formula, space group, case, method, remark, result
O vacancy decorated with NH near the interface of amorphous HfO₂ on amorphous In₂O₃, -, 0.0 Å into the amorphous HfO2 from interface 1, HISS, one site in one model; shallow levels aren't counted; the passivant doesn't stay bonded at the defect; the defect moves or rebonds away from this site; includes a wider rearrangement of the stack; a more oxidized form may be more stable; its depth differs with its charge, "q(EF = E_VBM), a-In₂O₃ 6 e"
GaF₃ (011̄2) facet at its site of sixfold coordination, -, "reaction Ga* + 3 F* + HCOOH(g) → Ga vacancy + GaF2(HCOO)(g) + HF(g) at a top Ga atom (originally bonded to 6 F), 2.01 nm² cell", HSE06-D3(BJ)//r²SCAN+rVV10, r2SCAN+rVV10 missed its lab check on which materials etch, overall reaction energy per atom removed 3.67 eV
4H-SiC, P63mc, "Cl on C's site next to vanadium (V, which isn't a vacancy) on Si's site, 4H polytype, charge +3, spin 1/2, on the quasi-cubic site of C and the quasi-cubic site of Si, about Cs symmetry, nucleus: C with 3 Si at 1.87 to 1.92 Å and 1 V at 1.88 Å, 1.88 Å from the atom with the most spin", r²SCAN on HSE06 geometries, in a test radical the isotropic part was over 25% off the all-electron value, A_iso(¹³C) -18.6 MHz; ¹³C anisotropic hyperfine parameter b (A∥ = a + 2b) -1.95 MHz
amorphous In-Ga-Zn oxide (In:Ga:Zn = 4:1:1), -, "O atom (neighbours In at 2.03 Å (which has 5 O), In at 2.12 Å (5 O), In at 2.16 Å (5 O); 2.71 Å from the defect) at an O vacancy holding one H (charge +1; as H on metal; the missing O was bonded to 3 In; nearest metals In at 2.1 Å, In at 2.3 Å, In at 2.5 Å, In at 3.1 Å and In at 3.2 Å)", DFT-r2SCAN, such values missed their lab check; a learned potential made the glass, electric quadrupole coupling constant C_Q of the O-17 nucleus 5.28 MHz; ηQ 0.42
amorphous indium gallium zinc oxide with an atomic ratio of In:Ga:Zn = 1:1:2, -, "O atom (bonded to 1 In and 2 Zn; 3.25 Å from the defect) at an O vacancy (charge 0; the missing O was bonded to 1 In, 1 Ga and 2 Zn; nearest metals Zn at 1.8 Å, In at 1.9 Å, Zn at 1.9 Å, Ga at 2.5 Å and Zn at 3.4 Å)", HSE06 on r²SCAN geometries, such values missed their lab check; a learned potential made the glass, electric quadrupole coupling constant C_Q of the O-17 nucleus 4.64 MHz
interstitial H near the interface of Al2O3 on cation-terminated In0.5Ga0.5As(001), -, "0.1 Å into the amorphous Al2O3 from interface 1, the upper cation-terminated (001) face of In0.5Ga0.5As against Al2O3, bonded to 1 O at charge +1, bonded to 1 O at charge -1, Fermi level at the VBM of In0.5Ga0.5As, against H2 molecules", HISS, "one site in one model; the H stays a proton, with its electrons on the stack's own atoms; not checked against measurements", formation energy of the 0 charge state 0.58 eV; formation energy of the -1 charge state 1.62 eV
hydroxyl-covered hexagonal La₂O₃(0001) bearing 10.0 OH groups per square nanometer, -, "surface O atom (bonded to H and 2 La, and to Ta of the adsorbate; donating an H bond to O; 0.1 Å above the adsorbate-free surface's top heavy atom) beside the adsorbed product of the step O-H* + Ta(NMe2)5 → O-Ta(NMe2)4* + HNMe2, coverage 0.83 per nm²", r²SCAN ΔSCF on r²SCAN+rVV10 geometries, "its lab check passed, but had no case like this; one of several forms of this termination; the surface is metastable, as it has a lower form; the product may have lower forms; a little less sure, as it converged slowly", "O 1s core ionization energy (relative to the vacuum level of the surface with no adsorbate, calibrated using one experimental peak) 534.64 eV"
amorphous gallium-zinc oxide (1:2 Ga:Zn), -, "Zn atom (bonded to 4 O; 1.84 Å from the defect) at an O vacancy (charge +2; the missing O was bonded to 1 Ga and 2 Zn; nearest metals Zn at 1.8 Å, Ga at 1.9 Å, Zn at 2.2 Å, Ga at 3.1 Å and Zn at 3.4 Å)", DFT-r2SCAN, such values missed their lab check; a learned potential made the glass; includes a lasting rearrangement of the glass, ⁶⁷Zn quadrupolar coupling constant C_Q 13.7 MHz; ηQ 0.56